DFT results

Task: estimate the rev-vdW-DF2 + harmonic transition-state theory result for inward diffusion of O at the Al/Rh-terminated RhAl(110) surface (the most weakly bound atom of an adsorbed layer of 5.3 O atoms/nm² (4 per cell), with the others left on the surface, from its most stable site up to 2.15 Å deep to that 2.15 to 4.3 Å deep) (remark: not checked against measurements).
Answer: lg(k/s⁻¹) at 200 °C -3.9, lg(k/s⁻¹) at 300 °C -1.0 and lg(k/s⁻¹) at 400 °C 1.1

Task: estimate the transition-state theory on ωB97M-V//PBE0-D3(BJ) with Lindemann falloff result for the gas-phase reaction Mo((CH3)3CN)2Cl2 → Mo((CH3)3CN)(NH)Cl2 + CH3C(CH2)CH3 (remark: this method missed its lab check on main-group rates).
Answer: log10 k (s⁻¹) at 300 °C in 100 Pa N2 -6.7

Q: What does RPBE + harmonic transition-state theory on rescaled rev-vdW-DF2 geometries and vibrations give for outward diffusion of H at the Al/Ni-terminated NiAl(110) surface (1.4 H atoms/nm², from its most stable site up to 2.15 Å deep to that on the surface, no tunneling) (remark: not checked against measurements)?
A: The lg(k/s⁻¹) at 200 °C is 9.6, the lg(k/s⁻¹) at 300 °C is 10.2 and the lg(k/s⁻¹) at 400 °C is 10.6.

Q: What does transition-state theory on r²SCAN+rVV10 give for the reaction Si-O + HF → Si-F + H-O of one molecule with one Si-O bond in low-density non-crystalline SiO2 (attack at the Si of one SiO4 unit, 1.61 Å bond taken as typical, leaving O shared by 2 Si with a bridging angle of 146°) (remark: not checked against measurements; the glass is a bond-switching model; may be several orders of magnitude too high; the attacked bond doesn't fully break; no tunnelling or back reaction)?
A: The log10(k/s⁻¹) at 25 °C, with the molecule already next to the bond is -8.2 and the log10 of the number of reactions per bond per second at 25 °C when equilibrated with the gas at 1 bar is -9.4.

Task: estimate the rev-vdW-DF2 + harmonic transition-state theory result for outward diffusion of F at the Mo(110) surface (1.8 F atoms/nm², from its most stable site 2.15 to 4.3 Å deep to that on the surface) (remark: not checked against measurements).
Answer: lg(k/s⁻¹) at 200 °C 4.1, lg(k/s⁻¹) at 300 °C 5.6 and lg(k/s⁻¹) at 400 °C 6.7

Task: estimate the transition-state theory on r²SCAN-D4//PBE0-D3(BJ) with Lindemann falloff result for the gas-phase reaction Al(EtCp)(CH3)2 → Al(cyclo[C(CH2CH2)CHCHCHCH])(CH3) + CH4 (remark: the same calculation in ωB97M-V missed its lab check on main-group rates).
Answer: log10 k (s⁻¹) at 300 °C in 100 Pa N2 -5.1

Q: What does transition-state theory on PBE0-D3(BJ) with Lindemann falloff give for the gas-phase reaction Al(CH3)Br2 → AlBr + CH3Br (remark: the same calculation in ωB97M-V missed its lab check on main-group rates)?
A: The log10 k (s⁻¹) at 300 °C in 100 Pa N2 is -22.5.

Q: What does transition-state theory on PBE0-D3(BJ) with Lindemann falloff give for the gas-phase reaction Al(N(CH3)2)2(CH3O) → AlH(N(CH3)2)2 + HCHO (remark: the same calculation in ωB97M-V missed its lab check on main-group rates; the saddle lies below the separated products)?
A: The log10 k (s⁻¹) at 300 °C in 100 Pa N2 is -6.2.

Q: What does transition-state theory on r²SCAN+rVV10 give for the reaction Si-CH3 + NH3 → Si-NH2 + CH4 of one molecule with one Si-CH3 bond in Si30C10O55H30 supercell representing OSG (SiCOH) with 1 terminal methyl per 3 Si (one representative site, d(Si–C) = 1.83 Å, attacked Si bound to 3 O + 1 C, leaving C to 3 H + 1 Si, ∠Si–C–X = 110°, 111°, 111°) (remark: not checked against measurements; the glass is a bond-switching model; may be several orders of magnitude too high; no tunnelling or back reaction)?
A: The log10(k/s⁻¹) at 25 °C, with the molecule already next to the bond is -29.1 and the log10 of the number of reactions per bond per second at 25 °C when equilibrated with the gas at 1 bar is -29.4.

Q: What does transition-state theory on CCSD(T)//PBE0-D3(BJ) with Lindemann falloff give for the gas-phase reaction Al(N(CH3)2)F2 → AlHF2 + CH3NCH2 (remark: the same calculation in ωB97M-V missed its lab check on main-group rates; the saddle lies below the separated products)?
A: The log10 k (s⁻¹) at 300 °C in 100 Pa N2 is -2.1.

Q: What does transition-state theory on ωB97M(2)//PBE0-D3(BJ) with Lindemann falloff give for the gas-phase reaction Al(CH3CH(CH2)CH3)2(EtCp) → AlH(CH3CH(CH2)CH3)(EtCp) + CH3C(CH2)CH3 (remark: the same calculation in ωB97M-V missed its lab check on main-group rates)?
A: The log10 k (s⁻¹) at 300 °C in 100 Pa N2 is -0.1.

Task: estimate the BEEF-vdW + harmonic transition-state theory on rescaled rev-vdW-DF2 geometries and vibrations result for C migration (inward) at Mo3Si(110) (Si termination) (1.5 C atoms per nm², from the lowest-energy adsorption site to the lowest-energy subsurface site at depth ≤ 2.15 Å) (remark: not checked against measurements).
Answer: lg(k/s⁻¹) at 200 °C 5.8, lg(k/s⁻¹) at 300 °C 7.0 and lg(k/s⁻¹) at 400 °C 7.9

Task: estimate the RPBE + harmonic transition-state theory on rescaled rev-vdW-DF2 geometries and vibrations result for N diffusion into the Pt(111) surface (2.1 N atoms per nm², from the lowest-energy adsorption site to the lowest-energy subsurface site at depth ≤ 2.15 Å).
Answer: lg(k/s⁻¹) at 200 °C 3.7, lg(k/s⁻¹) at 300 °C 5.3 and lg(k/s⁻¹) at 400 °C 6.4

Task: estimate the transition-state theory on r²SCAN+rVV10 result for the reaction Si-H + CH3OH → Si-OCH3 + H2 of one molecule with one Si-H bond in hydrogenated amorphous SiCN with 39 atomic percent hydrogen (simulated as Si36N22C28H54) (a single 1.49 Å bond taken as typical, Si under attack has 2 Si–H and 2 Si–C bonds, leaving H is bonded to 1 Si) (remark: not checked against measurements; the glass is a bond-switching model; may be several orders of magnitude too high; no tunnelling or back reaction).
Answer: log10(k/s⁻¹) at 25 °C, with the molecule already next to the bond -17.2 and log10 of the number of reactions per bond per second at 25 °C when equilibrated with the gas at 1 bar -17.3

Task: estimate the transition-state theory on r²SCAN+rVV10 result for the reaction Si-N + HBr → Si-Br + H-N of one molecule with one Si-N bond in amorphous Si2N2O (at one 1.73 Å bond picked for a low transition state, with the attacked Si bonded to 1 O and 3 N, and the leaving N to 3 Si at angles of 93° and 156° to the bond) (remark: not checked against measurements; a learned potential made the glass; may be several orders of magnitude too high; the highest of 2 saddles; rough, as the saddle's unstable mode wasn't resolved; the attacked bond doesn't fully break; a higher saddle may lie on the way; no tunnelling or back reaction).
Answer: log10(k/s⁻¹) at 25 °C, with the molecule already next to the bond 3.2 and log10 of the number of reactions per bond per second at 25 °C when equilibrated with the gas at 1 bar -15.8

Task: estimate the transition-state theory on ωB97M(2)//PBE0-D3(BJ) with Lindemann falloff result for the gas-phase reaction Al(CH3)ClI → AlCl + CH3I (remark: the same calculation in ωB97M-V missed its lab check on main-group rates; the program warned about an electronic state).
Answer: log10 k (s⁻¹) at 300 °C in 100 Pa N2 -23.8